Within r2SCAN, Rb<sub>3</sub>ReH<sub>8</sub> (I-42m) is found to have a m<sub>e</sub>* of 1.00 mₑ.